Simulation summary

Sr2WO5 (P21/c)
functional: HSE06
net magnetic moment: 0.0 μB/atom

RaB2O4 (Pnnm)
functional: r²SCAN+rVV10
net magnetic moment: 0.0 μB/atom